Simulation summary

| crystal | space group | case | functional | remark | ⁸⁹Y isotropic hyperfine coupling constant [MHz] | Y-89 axial HFCC b (A∥ = a_iso + 2b) [MHz] |
|---|---|---|---|---|---|---|
| cubic yttrium sesquioxide | Ia-3 | calcium-for-yttrium substitution complexed with a silicon-for-yttrium substitution, charge -1, spin 1/2, on the Y site with 6 O at a mean 2.28 Å and the Y site with 6 O at a mean 2.28 Å, about C1 symmetry, nucleus: Y with 6 O at 2.22 to 2.68 Å, 3.89 Å from the atom with the most spin | DD-PBE0 on HSE06 geometries | hardly checked against measurements for such a metal; this charge is never the stable one; the orbital term is left out, and may be large; the isotropic part lacks core polarization | -62.9 | -5.12 |